rhodochrosite (MnCO3), (10-10) biaxial strain, ε = +2% / r²SCAN / c-axis length 15.82 Å / mass density 3.652 g/cm³ / average distance from each atom to its closest neighbor 1.471 Å / shortest bond length from O to its first coordination sphere 1.293 Å / distance from O to its farthest first-shell neighbor 1.294 Å / εzz (z normal to the (10-10) plane) -1.583 % [measured: unstrained MnCO3 (rhodochrosite, R-3c): a = 4.74, c = 15.54 Å, density = 3.7 g/cm³ (at STP)]
kalsilite (KAlSiO4) in P63, -2% biaxial strain in the (11-20) plane / GGA-PBEsol / c-axis length 8.631 Å / mass density 2.663 g/cm³ / average distance from each atom to its closest neighbor 1.817 Å / shortest bond length from K to its first coordination sphere 2.885 Å / distance from K to its farthest first-shell neighbor 2.979 Å / εzz (z normal to the (11-20) plane) 1.205 % [measured: unstrained KAlSiO4 (kalsilite, P63): a = 5.1, c = 8.7 Å; unstrained KAlSiO4 (kalsilite, hexagonal, P63): density = 2.61 g/cm³ (specific gravity of mineral)]